According to WC, orthorhombic Mg-Sc-Cu-Ag compound MgScCu₂Ag₂ (Imm2, No. 44) (remark: doubtful: it includes the strain energy of another functional's geometry) has an excess enthalpy over a mechanical mixture of F4̄3m MgScCu₄ and F4̄3m MgScAg₄ of 30.85 meV/atom.